First-principles data

crystal; space group; system; theory; remark; result
Si2N2O; Cmc21; vacancy of O next to a vacancy of Si, charge -3, spin 1/2, about C1 symmetry, nucleus: O with 2 Si at 1.63 Å, 3.75 Å from the atom with the most spin; r2SCAN on HSE06 geometries; -; "CQ(¹⁷O) -5.25 MHz; spin density integrated over the atom's Voronoi cell 0.003 electrons"
diamond cubic Si; Fd-3m, no. 227; complex of a N interstitial and a Sb substitutional, spin state with total moment 1 μB for defect charge +1 and 0 μB for defect charge 0; DFT-r2SCAN; this method missed its lab check; "transition level ε(+/0) measured from the VBM 0.17 eV; transition level ε(+/0) measured down from the CBM 0.60 eV"
H interstitial in amorphous In-Zn-O (In:Zn = 1:5); -; -; DD-PBE0; "a learned potential made the glass; not checked against measurements; only 9 of 24 sites gave a value; a larger cell would probably lower r2SCAN's barrier at most sites"; standard deviation among sites of the lowest single-hop barrier for hydrogen hopping from a metal to a hydroxyl, charge state -1 0.21 eV
4H-SiC; -; complex of C-site O and C-site B, 4H polytype, charge +1, on the C site with 4 Si at 1.89 Å and the C site with 4 Si at 1.88 to 1.90 Å, atom: O with 4 Si at 1.89 to 2.33 Å, part of the defect; HSE06 ΔSCF on r2SCAN geometries; such values missed their lab check; O 1s core-level binding energy shift relative to substitutional O on the C site in charge state +2 -0.60 eV
a-Si3N4 slab terminated by NH2 (4.3 nm⁻²) and NH (4.3 nm⁻²); -; "reaction Mo(cht)(CO)3 → Mo(cht)(CO)2* + CO (Mo(cht)(CO)3 = tricarbonyl(cycloheptatriene)molybdenum) at a full inhibitor layer of butanal (bound by butanal → C4H8O*; 0.9 per nm²), cell footprint 1.16 nm²"; r2SCAN+rVV10; "an unconfirmed saddle; one patch of a glass that a learned potential made; the slab has a lower form"; "atoms-in-molecules (AIM) charge of the reacting N atom at the transition state -1.54 e; atoms-in-molecules (AIM) charge of the reacting Mo atom at the transition state 1.43 e; atoms-in-molecules (AIM) charge of the reacting C atom at the transition state 1.00 e"
(0001) facet of hexagonal wurtzite ZnO hydroxylated to 5.6 bridging OH sites per nm²; -; "band of the bend of OH bonded to three Zn (the lower in wavenumber of 2 such; one mode per cell) at the reacting site after the step O-H* + SiMe3(NMe2) → O-SiMe3* + HNMe2, cell covering 1.1 square nanometres"; rev-vdW-DF2; "not checked against measurements; the slab has an unscreened polarization field; the product may have lower forms"; per-cell infrared absorption intensity for light polarized normal to the surface 2.8 km/mol
gaseous GeMe4; -; name: tetramethylgermane; ωB97M-V//ωB97X-D3(BJ); -; "C 2p contribution to the orbital from which the electron is removed in vertical ionisation 67 %; Ge 4p contribution to the orbital from which the electron is removed in vertical ionisation 18 %; H 1s contribution to the orbital from which the electron is removed in vertical ionisation 10 %; rms radius of the hole orbital for vertical ionization 2.0 Å"
gas-phase reaction GaMe2(NCO) → GaMe2 + NCO; -; -; r2SCAN-D4//PBE0-D3(BJ); not checked against measurements; reaction enthalpy for bond cleavage at 298 K 441.1 kJ/mol
bixbyite In2O3; Ia-3; Cu on In's site, S6-symmetric In site, charge +2, no free-carrier scattering, 1e20 defects/cm³; HSE06 (partly with r2SCAN force constants) + T-matrix and Boltzmann transport; the same calculation in r2SCAN missed its lab check on dopants that give free carriers; LTC at room temperature with the defect modelled solely by its mass difference ΔM 12.5 W m⁻¹ K⁻¹
surface reaction CCHCH(C)O_ads → CCHO_ads + CHC_ads over Ir(211); -; -; rev-vdW-DF2; -; "C–C distance at the transition state (breaking bond) 2.00 Å; ν‡ (magnitude of the imaginary frequency, fixed slab) 518 cm^-1; q_ads(TS), net Bader charge -1.07 e; zero-point energy correction to the forward activation energy -0.10 eV"
the reaction Ir(CH3C(O)CHC(CH2)O)* → Ir* + CH3C(O)CHC(CH2)O* on Al/Ir-terminated IrAl(110); -; -; harmonic transition-state theory on RPBE//rev-vdW-DF2; "an earlier saddle may be higher; the saddle is mainly another motion than the bond's breaking"; "log10 of the forward rate constant in s⁻¹ at 200 °C 3.2; log10 of the forward rate constant in s⁻¹ at 300 °C 5.1; log10 of the forward rate constant in s⁻¹ at 400 °C 6.4; base-10 logarithm of the per-site reverse rate constant in s⁻¹ at 300 °C and unit coverages 4.3"
gas-phase ion-pair formation e⁻ + PtMe → Pt⁻ + CH3⁺ + e⁻; -; -; CCSD(T)//ωB97X-D3(BJ); not checked against measurements; thermochemical reaction threshold ΔE(0 K) 10.66 eV
clean p(2×2)-reconstructed Si0.5Ge0.5(100) surface with asymmetric dimers; -; SiH3Cl adsorbed, cell footprint 1.22 nm²; transition-state theory on rev-vdW-DF2//r2SCAN+rVV10; "not checked against measurements; one random arrangement of the alloy"; "activation energy for molecular desorption from the Arrhenius equation at 250 °C 0.31 eV; log10(k_des/s⁻¹) for molecular desorption at 150 °C 11.5; log10(k_des/s⁻¹) for molecular desorption at 250 °C 12.2; log10(k_des/s⁻¹) for molecular desorption at 350 °C 12.7; log10(k_des/s⁻¹) for molecular desorption at 450 °C 13.0"
CpH adsorbed on Al-terminated Al3Ta(110); -; -; optB88-vdW//rev-vdW-DF2; the same calculation in rev-vdW-DF2 missed its lab check on binding energies; "harmonic-oscillator adsorption free energy at 10 Pa, 200 °C 0.35 eV; harmonic-oscillator adsorption free energy at 10 Pa, 300 °C 0.61 eV; harmonic-oscillator adsorption free energy at 10 Pa, 400 °C 0.88 eV"
Mo(N(CH3)2) adsorbed on Mo(110) precovered with 10.7 O per nm²; -; 1.12 nm² of surface per periodic cell; rev-vdW-DF2; "the layer rearranges into a higher form than its reference, and a lower one may exist; the layer has a lower arrangement that the search missed"; "net adsorbate charge (Bader partitioning of the electron density) 0.48 e; work function change upon adsorption, ΔΦ -1.21 eV; harmonic ν_max of the adsorbate 3035 cm^-1"
HfOsGe; P-62m, no. 189; DFT-r2SCAN optimised crystal structure; r2SCAN + spin-orbit coupling + Boltzmann transport with a constant mean free path; not checked against measurements; "orbital magnetoresistance with the field perpendicular to the current (three-axis average, field × mean free path = 100 T nm) 1.9 %; orbital magnetoresistance with the field perpendicular to the current (three-axis average, field × mean free path = 1000 T nm) 55 %; orbital LMR at B × MFP = 100 T nm (mean of three axes) 0.86 %; orbital LMR at B × MFP = 1000 T nm (mean of three axes) 16 %"